Simulation summary

Task: estimate the rev-vdW-DF2 result for MoCp2Cl2 adsorbed on Mo(110) precovered with 5.7 CH3 per nm² (lateral cell area: 1.75 nm²) (remark: this method missed its lab check on clean surfaces; an adsorbed state may be short-lived; it may split as it lands).
Answer: change in adsorption energy relative to the clean surface (positive = weaker binding) 2.19 eV

Q: What does optB88-vdW//rev-vdW-DF2 give for Rh(CH2CHCHCH2)Cp adsorbed on Rh(211) precovered with 7.3 CO per nm² (lateral cell area: 1.78 nm²) (remark: the same calculation in rev-vdW-DF2 missed its lab check on clean surfaces; it binds differently on the clean surface)?
A: The change in adsorption energy relative to the clean surface (positive = weaker binding) is 0.60 eV.

Q: What does r²SCAN+rVV10//rev-vdW-DF2 give for chd adsorbed on Ru(0001) precovered with 3.1 Me-amd per nm² (1.59 nm² cell, Me-amd: N,N'-dimethylacetamidinate, chd: 1,3-cyclohexadiene) (remark: the same calculation in rev-vdW-DF2 missed its lab check on clean surfaces; the clean surface's cell may differ in width; it binds differently on the clean surface)?
A: The change in adsorption energy relative to the clean surface (positive = weaker binding) is 2.40 eV.

Task: estimate the rev-vdW-DF2 result for CH2CCHC adsorbed on O-precovered Ir(111) with 3.9 O atoms per nm² (lateral cell area: 1.03 nm²) (remark: this method missed its lab check on clean surfaces).
Answer: change in adsorption energy relative to the clean surface (positive = weaker binding) 0.39 eV

Task: estimate the optB88-vdW//rev-vdW-DF2 result for Rh(CH2CHCH2)(CO) adsorbed on Si-terminated MnP-type RhSi(011) (axes b < a < c) precovered with 6.3 Cl per nm² (1.58 nm² cell) (remark: the same calculation in rev-vdW-DF2 missed its lab check on clean surfaces; it binds differently on the clean surface).
Answer: change in adsorption energy relative to the clean surface (positive = weaker binding) 0.44 eV

Q: What does RPBE//rev-vdW-DF2 give for atomic Al adsorbed on Al-terminated θ-CuAl2(001) precovered with 8.2 F per nm² (lateral cell area: 1.83 nm²) (remark: the same calculation in rev-vdW-DF2 missed its lab check on clean surfaces; the surface itself rearranges; may include a further rebuilding of the surface; the clean surface's cell may differ in width)?
A: The change in adsorption energy relative to the clean surface (positive = weaker binding) is 0.64 eV.

Q: What does rev-vdW-DF2 give for SiH2Cl2 adsorbed on Si-terminated Mo3Si(110) precovered with 17.7 Mo per nm² (1.35 nm² cell) (remark: this method missed its lab check on clean surfaces; an adsorbed state may be short-lived; it may split as it lands; it binds differently on the clean surface)?
A: The change in adsorption energy relative to the clean surface (positive = weaker binding) is 0.35 eV.

Q: What does RPBE//rev-vdW-DF2 give for SiH3SiH2 on Co/Si-terminated CoSi(100) + 3.2 Me-amd/nm² precoverage (1.56 nm² cell, Me-amd: N,N'-dimethylacetamidinate) (remark: the same calculation in rev-vdW-DF2 missed its lab check on clean surfaces; the layer has a lower arrangement that the search missed; the clean surface's cell may differ in width)?
A: The change in adsorption energy relative to the clean surface (positive = weaker binding) is 2.31 eV.

Q: What does r²SCAN+rVV10//rev-vdW-DF2 give for TaBr5 adsorbed on Si-terminated TaSi2(10-12) precovered with 7.9 Cl per nm² (1.53 nm² cell) (remark: the same calculation in rev-vdW-DF2 missed its lab check on clean surfaces; the surface itself rearranges; the layer rearranges into a lower form than its reference; an adsorbed state may be short-lived; may include a further rebuilding of the surface; the clean surface was searched harder than the layer; it binds differently on the clean surface)?
A: The change in adsorption energy relative to the clean surface (positive = weaker binding) is 1.70 eV.